Simulation summary

compound & space group & method & result \\
\hline
TaNbC₂ & No. 166 & DFT-r2SCAN & logarithmic mean energy of the phonons that couple in r2SCAN 22.9 meV; London penetration depth without defects in r2SCAN 38 nm; coherence length without defects in r2SCAN 45 nm; spread of the superconducting gap over the Fermi surface in r2SCAN 28 %; product of λ and the phonons' mean square energy in r2SCAN 1257 meV²; depairing current density without defects 158 MA/cm² \\
TiTa₃ & No. 12 & DFT-r2SCAN & logarithmic mean energy of the phonons that couple in r2SCAN 11.8 meV; London penetration depth without defects in r2SCAN 71 nm; coherence length without defects in r2SCAN 15 nm; spread of the superconducting gap over the Fermi surface in r2SCAN 31 %; product of λ and the phonons' mean square energy in r2SCAN 253 meV² \\
Ti₂InB₂ & No. 187 & DFT-r2SCAN & logarithmic mean energy of the phonons that couple in r2SCAN 28.8 meV; product of λ and the phonons' mean square energy in r2SCAN 228 meV² \\
Zr₂Nb₅In & No. 123 & DFT-r2SCAN & logarithmic mean energy of the phonons that couple in r2SCAN 12.4 meV; London penetration depth without defects in r2SCAN 56 nm; coherence length without defects in r2SCAN 20 nm; spread of the superconducting gap over the Fermi surface in r2SCAN 40 %; product of λ and the phonons' mean square energy in r2SCAN 296 meV² \\